First-principles data

Sr3LaTaAl3O12 (No. 38) | PBEsol | ΔEf: -3.12 eV per atom
Ca2AuAg (No. 225) | PET-OMAD-S (machine-learned potential) | ΔEf: -0.53 eV per atom